DFT results

With HSE06, we obtain for NaLiSe (Cmme) a calculated lowest direct bandgap of 2.880 eV.
With r²SCAN, we obtain for Sr2WO4 (I4/mmm) (ε_biax = +3% in the (100) plane) a cell volume per atom of 15 Å³ per atom.
With r²SCAN, we obtain for Sn4P5 (C2/m) (remark: doubtful: it includes the strain energy of another functional's geometry) a heat of formation of 0.2 eV per atom.
With PBEsol, we obtain for MnFe5PtCo (Amm2) (at a pressure of 5 GPa) a near-Fermi-level density of states (DOS, window half-width ≈ 0.2 eV) of 0.846 states/eV per atom, a spin polarization P close to the Fermi level of 10.35 % and a maximum spin magnetic moment on a single atom of 2.728 μB.
With HSE06+D3(BJ), we obtain for C10H6Cl2AuI4N2 (P-1) (remark: doubtful: the cells may be in different spin or electronic states, so their differences needn't come from the stated change) a calculated energy gap of 0.0 eV.
Calculations on GeHfS2Te2 (P-3m1) with HSE06 (remark: doubtful: it includes the strain energy of another functional's geometry) yield a heat of formation of -0.5 eV per atom.
Calculations on Sc6AlSn (P4/mmm) (+3% shear strain between [001] and [100]) with r2SCAN+SOC yield a near-Fermi-level density of states (DOS, window half-width ≈ 0.2 eV) of 1.690 states/eV per atom, a strain energy Es of 3.191 meV per atom and a shearing stress (τ) of 1.517 GPa.
Calculations on orthorhombic SiS2 (ε_biax = -4.5% in the (010) plane) with WC yield a calculated energy gap of 2.7 eV.
Calculations on TaSn3SSe7 (P3m1) with SCAN (remark: doubtful: it includes the strain energy of another functional's geometry) yield a heat of formation of -0.4 eV per atom.
Calculations on Pd4Te3SeCl8 (Cm) with rev-vdW-DF2 yield an average electron effective mass of 0.73 m0.
With r²SCAN, we obtain for In2Ga2BN5 (R3m) a cell volume per atom of 12 Å³ per atom.
With WC, we obtain for ZrNbO4 (R-3m) (+1% uniaxial strain along [0001]) a near-Fermi-level density of states (DOS, window half-width ≈ 0.2 eV) of 1.045 states/eV per atom.